Simulation summary

At the PBE+D3(BJ) level, W2SSe3 in P3m1 (+0.5% uniaxial strain along [1-100]) shows an elastic strain energy of 0.188 meV/atom and a σ_uniaxial (tensile > 0) of 0.890 GPa. At the PBE+D3(BJ) level, rutile SnO₂ in P4₂/mnm ([100]–[001] shear strain: +1.5%) shows an elastic strain energy of 0.689 meV/atom and a shear stress τ of 1.145 GPa. According to MACE-MPA-0 (machine-learned potential), CsAuSe in Cmcm (+2.25% isotropic strain within the (001) plane) has an elastic strain energy of 2.083 meV/atom and an average of the two in-plane principal stresses (tension taken as positive) of 0.355 GPa. At the PBEsol level, a two-dimensional structure of HfNbSe₄ (in-plane uniaxial ε = +0.5%, ⊥ shortest lattice translation) shows an elastic strain energy of 0.108 meV/atom and a σ_2D (uniaxial, tensile positive) of 0.333 N/m. At the PET-MAD-S 1.6 (machine-learned potential) level, NbTi₃Si₂Ge₂ in Pmm2 (ε_biax = +1.6% in the (001) plane, all other strains zero) shows an elastic strain energy of 7.947 meV/atom and an average of the two in-plane principal stresses (tension taken as positive) of 4.934 GPa. According to GFN1-xTB (tight binding), 1T-PtS₂ in P-3m1 (-1.2% isotropic strain within the (0001) plane) has an elastic strain energy of 0.339 meV/atom and an average of the two in-plane principal stresses (tension taken as positive) of -0.138 GPa. According to PET-OMat-S (machine-learned potential), MnFe₂Pd₃ in P4/mmm ([001]–[100] shear strain: +4.5%) has an elastic strain energy of 7.883 meV/atom and a shear stress τ of 3.942 GPa. At the PBEsol level, ZnTe (-0.5% isotropic strain within the (001) plane) shows an elastic strain energy of 0.404 meV/atom and an average of the two in-plane principal stresses (tension taken as positive) of -0.341 GPa. According to PBE, Mg₆ZnS₇ in R-3m (-0.75% isotropic strain within the (0001) plane) has an elastic strain energy of 1.048 meV/atom and an average of the two in-plane principal stresses (tension taken as positive) of -1.279 GPa. At the PBE level, ScTaS₂ in P-3m1 (+4.5% isotropic strain within the (11-20) plane) shows an elastic strain energy of 48.49 meV/atom and an average of the two in-plane principal stresses (tension taken as positive) of 10.74 GPa. According to PBE, Ge₃Si in R3m ([0001]–[11-20] shear strain: +2.4%) has an elastic strain energy of 1.920 meV/atom and a shear stress τ of 1.114 GPa. According to GFN1-xTB (tight binding), SnSi₅ in I-4m2 (ε_[100] = -2.4%, uniaxial) has an elastic strain energy of 4.662 meV/atom and a σ_uniaxial (tensile > 0) of -2.658 GPa. According to MACE-MPA-0 (machine-learned potential), HfV2H4 in I41/a (-2% biaxial strain in the (100) plane) has an elastic strain energy of 5.655 meV/atom and an average of the two in-plane principal stresses (tension taken as positive) of -5.664 GPa. At the PBE level, stannite-type Cu₂ZnSnS₄ (ε_[001] = +0.5%, uniaxial) shows an elastic strain energy of 0.072 meV/atom and a σ_uniaxial (tensile > 0) of 0.249 GPa. At the PBE level, BeZnS₂ in P3m1 (-3% isotropic strain within the (0001) plane) shows an elastic strain energy of 17.55 meV/atom and an average of the two in-plane principal stresses (tension taken as positive) of -5.553 GPa. At the SevenNet-l3i5 (machine-learned potential) level, GeSi₉ in I-4m2 (ε = +1.6% along [100], all other strain components zero) shows an elastic strain energy of 2.552 meV/atom and a σ_uniaxial (tensile > 0) of 2.440 GPa. According to GFN1-xTB (tight binding), ScSn₃Si₄ in Pm-3m (-0.75% isotropic strain within the (001) plane) has an elastic strain energy of 1.886 meV/atom and an average of the two in-plane principal stresses (tension taken as positive) of -2.421 GPa. At the MACE-MPA-0 (machine-learned potential) level, Mg₂Zn₂S₃Se in P3m1 (+2.4% isotropic strain within the (10-10) plane) shows an elastic strain energy of 7.795 meV/atom and an average of the two in-plane principal stresses (tension taken as positive) of 2.255 GPa. At the PBE level, CuAu-I ordered InGaAs2 in P-4m2 (+2% uniaxial strain along [110]) shows an elastic strain energy of 1.809 meV/atom and a σ_uniaxial (tensile > 0) of 1.124 GPa. According to rigid-ion Morse (force field), BaSrTi2O6 in R3m (-1% biaxial strain in the (0001) plane) (remark: doubtful) has an elastic strain energy of 2.992 meV/atom and an average of the two in-plane principal stresses (tension taken as positive) of -3.936 GPa. According to r2SCAN, CaCo₂O₄ in Pnma (ε_[100] = +1%, uniaxial) has an elastic strain energy of 0.763 meV/atom and a σ_uniaxial (tensile > 0) of 2.890 GPa. At the SevenNet-0 (machine-learned potential) level, Sc₂InGaO₆ in R3 (ε = -3% along [0001], all other strain components zero) shows an elastic strain energy of 7.710 meV/atom and a σ_uniaxial (tensile > 0) of -7.032 GPa. According to PBE+D3(BJ), Sn4S3SeTe4 in P3m1 (+1.8% shear strain between [11-20] and [1-100]) has an elastic strain energy of 0.395 meV/atom and a shear stress τ of 0.267 GPa. According to PET-OMat-S (machine-learned potential), ZrTi₂N₃ in P-3m1 (-1.5% isotropic strain within the (10-10) plane) has an elastic strain energy of 7.157 meV/atom and an average of the two in-plane principal stresses (tension taken as positive) of -7.444 GPa. At the GFN1-xTB (tight binding) level, rutile TiO₂ (ε_[001] = +2%, uniaxial) shows an elastic strain energy of 2.731 meV/atom and a σ_uniaxial (tensile > 0) of 4.612 GPa. According to PBEsol, KAlF4 in I-4m2 (+4.5% shear strain between [100] and [001]) has an elastic strain energy of 1.410 meV/atom and a shear stress τ of 0.659 GPa. At the r2SCAN level, CoNi3Ge2Si2 in Pmm2 (-3.6% uniaxial strain along [010]) (remark: doubtful: the k-mesh, or the interpolation on it, may be too coarse) shows an elastic strain energy of 0.237 meV/atom. At the LDA level, BiSb in R3m (ε_[0001] = +3%, uniaxial) shows an elastic strain energy of 2.971 meV/atom and a σ_uniaxial (tensile > 0) of 1.069 GPa. At the AM05 level, vacancy-ordered double perovskite Rb₂SnCl₆ (ε_[110] = +1.5%, uniaxial) shows an elastic strain energy of 0.268 meV/atom and a σ_uniaxial (tensile > 0) of 0.189 GPa. According to PET-OMat-S (machine-learned potential), SnGeTe₂ in P4/mmm (+2% isotropic strain within the (001) plane) has an elastic strain energy of 8.338 meV/atom and an average of the two in-plane principal stresses (tension taken as positive) of 2.106 GPa. At the PET-OMat-S (machine-learned potential) level, β-Si₃N₄ (ε_[0001] = -0.75%, uniaxial) shows an elastic strain energy of 0.865 meV/atom and a σ_uniaxial (tensile > 0) of -3.542 GPa. According to PET-OMAD-S (machine-learned potential), SiGe in P3m1 ([1-100]–[0001] shear strain: +2.25%) has an elastic strain energy of 1.389 meV/atom and a shear stress τ of 0.919 GPa.